{"formula": "gaseous ZnEt(SMe)", "case": "name: ethyl(methanethiolato)zinc", "xc": "G0W0@ωB97X-D3(BJ)//ωB97X-D3(BJ)", "remark": "not checked against measurements", "negative of the energy of occupied level 14 relative to vacuum, counted from the highest, degenerate levels grouped [eV]": 23.8, "negative of the energy of occupied level 15 relative to vacuum, counted from the highest, degenerate levels grouped [eV]": 23.9}
{"formula": "gaseous Bi(OtBu)3", "case": "name: tris(tert-butoxo)bismuth", "xc": "G0W0@ωB97X-D3(BJ)//ωB97X-D3(BJ)", "remark": "not checked against measurements", "negative of the energy of occupied level 14 relative to vacuum, counted from the highest, degenerate levels grouped [eV]": 14.2, "negative of the energy of occupied level 15 relative to vacuum, counted from the highest, degenerate levels grouped [eV]": 14.9, "negative of the energy of occupied level 16 relative to vacuum, counted from the highest, degenerate levels grouped [eV]": 15.3, "negative of the energy of occupied level 17 relative to vacuum, counted from the highest, degenerate levels grouped [eV]": 15.7, "negative of the energy of occupied level 18 relative to vacuum, counted from the highest, degenerate levels grouped [eV]": 17.0, "negative of the energy of occupied level 19 relative to vacuum, counted from the highest, degenerate levels grouped [eV]": 18.0}